{"compound": "AgCdAlTe3 (010)", "space_group": "Cm", "system": "4.4 Å film", "method": "HISS+SOC", "computed energy band gap [eV]": 3.0}
{"compound": "TiAuAl", "system": "(11-20) surface slab, about 9 Å thick, with In for the outermost Al", "method": "LDA", "computed energy band gap [eV]": 0.0}